Calculated properties

tetragonal Ti$_{2}$Nb(001) [I4/mmm] (8.7 Å thick film) was studied in DFT (LDA), where its work function equals 3.57 eV.